Calculated properties

Calculations on the reaction Zn(PMe3)* + 2 F* → Zn vacancy + ZnF2(PMe3)(g) at a top Zn atom (originally bonded to 5 F) on (110) ZnF$_{2}$ surface (1.65 nm² cell) with ωB97M-V//r2SCAN+rVV10 (remark: not checked against measurements) yield an energy change on desorption of the etch product of 4.71 eV.
Calculations on an added nitrogen atom in amorphous Ti$_{37}$Al$_{27}$C$_{36}$ (in one cell, at the highest saddle of the easiest endless path, with nearby atoms Al 1.84, Ti 2.01, Al 2.08, Ti 2.47 Å away, without zero-point energy) with RPBE on rescaled r2SCAN geometries (remark: not checked against measurements; for H in metallic glasses such barriers are mostly above the measured ones; a learned potential made the glass) yield an energy barrier to permeation per permeating atom measured from gas-phase N$_{2}$ of 0.01 eV.
Calculations on AlMe3 adsorbed on 4H-SiC(0001), with one H on each top Si atom (coverage 1.02 per nm², intact) with HSE06-D3//r2SCAN+rVV10 (remark: not checked against measurements; counts from the monomer, though the vapour can be largely dimers) yield an energy of adsorption, negative when adsorption is favorable of -0.52 eV.
Calculations on a Zn atom (bonded to 5 O; 3.83 Å from the defect) at an O vacancy holding one H (charge +1; as H on metal; the missing O was bonded to 3 In and 1 Ga; nearest metals Ga at 1.8 Å, In at 2.2 Å, In at 2.3 Å, In at 2.3 Å and In at 3.4 Å) in non-crystalline In–Ga–Zn oxide with [In]:[Ga]:[Zn] = 5:1:3 with r2SCAN (remark: not checked against measurements; a learned potential made the glass; without the cell's charged background, about 0.2 eV higher per unit of positive charge; with the core hole its sign may differ) yield a Zn 1s binding energy shift in the initial-state approximation, relative to the Zn mean in the pristine film of -0.06 eV and an initial-state chemical shift of the Zn 1s XPS binding energy from the same atom's defect-free value of 0.06 eV.
With harmonic transition-state theory on r2SCAN+rVV10//rev-vdW-DF2, we obtain for the reaction cyclo[C(C(C)(CH2))CCC(CH2)CHCH]* → cyclo[C(CH2)CCCCHCH]* + CH2CC* on Ru(10-15) (remark: the same calculation in rev-vdW-DF2 missed its lab check on barriers) a log10(k$_{1}$/s⁻¹), forward step, T = 200 °C of -2.9, a log10(k$_{1}$/s⁻¹), forward step, T = 300 °C of 0.0, a log10(k$_{1}$/s⁻¹), forward step, T = 400 °C of 2.0 and a base-10 logarithm of the per-site reverse rate constant in s⁻¹ at 300 °C and unit coverages of 3.3.
With rev-vdW-DF2, we obtain for the band of the Si-N stretch of NH2 bonded to Si (mixed with the motion of the slab's own bonds; one mode per cell) at the reacting site after the step N-H* + HfCp(NMe2)3 → N-Hf(C5H5)(NMe2)2* + HNMe2 on β-Si3N4(0001) with 6.0 NH2 and 6.0 NH per nm² (1.5 nm² cell) (remark: such values missed their lab check in r2SCAN+rVV10; the product may have lower forms) an ω$_{harm}$ of 829 cm^-1.
Calculations on the gas-phase dissociation Hf(NMe2)(OH)2 → Hf(NMe2)(OH) + OH with B2GP-PLYP-D3(BJ)//ωB97X-D3(BJ) (remark: not checked against measurements) yield a D_0 of 5.48 eV.
Calculations on thermal ALD of Ir on Ir(111) using Ir(C$_{2}$H$_{4}$)$_{2}$(acac) and HCHO (doses: 10 Pa for 2 s then 100 Pa for 10 s, with 5 s purges, acac: acetylacetonate) with a mean-field microkinetic model on rev-vdW-DF2 (worse than guessing on published processes) (remark: this model missed its lab check; the model has no sink for the precursor's carbon, so any that stays limits growth; no growth of Ir, with solid C favoured; that may be false, as this functional puts deposition too far uphill) yield a net number of Ir atoms deposited per unit area per cycle at 100 °C of 0.00 atoms/nm² and a net number of Ir atoms deposited per unit area per cycle at 200 °C of 0.12 atoms/nm².
Calculations on dissociative electron attachment to gas-phase TeCl(NH$_{2}$) forming NH$_{2}$⁻ and TeCl with PBE0-D3(BJ)//ωB97X-D3(BJ) (remark: not checked against measurements) yield a 0 K thermochemical threshold energy of 1.78 eV.
Calculations on wurtzite AlN with 33.3% Sc on the cation sublattice ((0001) film at +3% biaxial strain, one quasi-random Al32Sc16N48 cell, uniform polarization reversal through the layered hexagonal structure) with r2SCAN+rVV10 (remark: not checked against measurements) yield a polarization switching barrier of 65.2 meV per formula unit and an energy of the switched state referenced to the as-built state, dopants staying on the same sites of 1.2 meV per formula unit.
Calculations on the etch step F2(g) → F (on its neighbour Si and a further Si) + F (on its neighbour Si), with the surface's Si-Si parted (the first reaction of F2 near the Ge-Si dimer bond of (*Si)2(*SiF)GeF) on F-terminated Si$_{0.5}$Ge$_{0.5}$(100)-(2×1) surface with one F per dimer atom (at a site where one Ge atom starts bonded to F at 1.74, Si at 2.40, Si at 2.41, Si at 2.46 Å, 1.22 nm² cell) with r2SCAN+rVV10 (remark: not checked against measurements; one random arrangement of the alloy) yield an adsorption energy of the unreacted molecule (negative = exothermic) of -0.21 eV and a reaction energy with the separated reactants as the zero of energy of -6.38 eV.
With B2GP-PLYP-D3(BJ)//ωB97X-D3(BJ), we obtain for the electron-attachment-induced cleavage of vapor-phase SiF$_{3}$(OH) into neutral SiF$_{2}$(OH) and the atomic fluorine anion (remark: not checked against measurements) a 0 K thermochemical threshold energy of 3.61 eV.
With RPBE//rev-vdW-DF2, we obtain for scission of surface-bound HCOOH into surface-bound HCO and OH on Mo(110) (remark: not checked against measurements) a reaction energy at infinite separation of the adsorbed species of -1.39 eV.
With LDA on PBEsol geometries, we obtain for random vacancies on the Al sublattice of tetragonal titanium monoaluminide (TiAl) [P4/mmm, No. 123] (5.9 per 100 lattice sites, or 12% of the Al sites) a DOS at E$_{F}$ of 0.99 states/(eV atom).
With r2SCAN, we obtain for the $\mathrm{Ru_{Al}}$ defect in monoclinic YAl$_{3}$N$_{4}$ [Cm, No. 8] (an ordered alloy, on the 2a site with 4 N neighbours at a mean 1.95 Å) a nearest-neighbour Ru–N distance, charge state 0 of 1.96 angstrom, a Ru off-site displacement, q = 0 of 0.12 angstrom, a nearest-neighbour Ru–N distance, charge state -1 of 2.06 angstrom and a Ru off-site displacement, q = -1 of 0.27 angstrom.
With LAK on r2SCAN geometries, we obtain for 3C-SiC (F-43m) containing 3.0×10²¹ cm⁻³ of substitutional Te_C (6.25% of the C sublattice) (periodic array of neutral dopants, at the undoped r2SCAN lattice, no spin-orbit coupling) (remark: not checked against measurements) a spectral weight of the unfolded band at the Fermi surface of 64 %, a fraction of the band's weight on tellurium at the Fermi surface of 7.8 % and a wavefunction weight of the undoped band on the replaced atom at k$_{F}$ of 1.3 %.